Calculated properties

nickel monoaluminide in Pm$\bar{3}$m, under [111] uniaxial compressive stress; r2SCAN; initial modulus of elasticity: 319 GPa